Simulation summary

| compound | case | theory | remark | result |
|---|---|---|---|---|
| unsupported (111) nanosheet comprising 5 cationic layers of m-HfO₂ (P21/c) | with 4 × (O replaced by NH) on each face per 49 Å² cell | PBEsol on r²SCAN+rVV10 geometries | not checked against measurements; sensitive to the arrangement of H | magnitude of the difference between its faces' vacuum levels 0.00 eV |
| freestanding ZrO₂ membrane with (100) faces and 6 cation layers, derived from the polar oIII polymorph (Pca2_1) | polar axis c, with 2 HCl taken up on each face per 26 Å² cell | r²SCAN+rVV10 | not checked against measurements; sensitive to the arrangement of H | magnitude of the difference between its faces' vacuum levels 0.00 eV; change in ionisation energy from the bare film (from the bulk band edge, mean of both faces) 1.05 eV |